DFT results

Crystal, Space group, Method, Principal component of the electric field gradient at the antimony nucleus [10²¹ V/m²], Sb quadrupolar asymmetry parameter η_Q, ¹²¹Sb NQR frequency ν_2 (±3/2 ↔ ±5/2) [MHz]
La3 Sb4 Te4 Y1, "Cm, #8", r2SCAN+rVV10, -46.02, 0.03, 181.2